Formula & Space group & Case & Method & Remark & Surface energy per unit area [J/m²] \\
\hline
ZrSc$_4$N$_5$ & Immm & (010)-oriented surface, 4.5 Å film & DFT-r2SCAN & - & 1.49 \\
InTiHfN & P-3m1 & (11-20)-oriented surface, 7.9 Å film & optB88-vdW & doubtful: it includes the strain energy of another functional's geometry & 1.89 \\
NiIr$_4$Mo$_5$ & P4/mmm & (101)-oriented surface, 10.8 Å film & DFT (LDA) & doubtful: it includes the strain energy of another functional's geometry & 3.73 \\
Zr$_4$AsN$_2$S & P-6m2 & (11-20)-oriented surface, 6.8 Å film & DFT (LDA) & doubtful: it includes the strain energy of another functional's geometry & 2.08 \\
AlAg & C2/m & (100)-oriented surface, 8.2 Å film & HSEsol & doubtful: it includes the strain energy of another functional's geometry & 1.23 \\
AlAu$_3$Pd$_4$ & I4/mmm & (100)-oriented surface, 4.1 Å film & DFT-PBEsol & - & 1.55 \\
LaAg3Sb2 & P-3m1 & (10-10) surface, 16.0 Å film & DFT-r2SCAN & - & 0.80 \\
BeNaP & P4/nmm & (100)-oriented surface, 5.6 Å film & DFT-r2SCAN & - & 0.67 \\